DFT results

We ran HISS on interstitial oxygen close to the interface of SiO2 with the (11-20) face of 4H-SiC (1.1 Å into the 4H-SiC from interface 2, bonded to 2 Si at charge 0, bonded to 2 Si at charge -2, Fermi level at the VBM of 4H-SiC, against O2 molecules) (remark: one site in one model; the defect moves or rebonds away from this site; not checked against measurements) and found that its formation energy (charge 0) is 0.42 eV.